r²SCAN on an unrelaxed geometry taken from a crystal run on gaseous Ti(C12H14NO)2(NMe2)2 (C12H14NO has SMILES CC([O-])=CC(C)=Nc1ccc(C)cc1), from the crystal with space group P21/c, 4 formula units per primitive cell, hypothetical packing copied from the Hf analogue finished: energy difference E(S = 1) minus E(S = 0) = 148 kJ mol⁻¹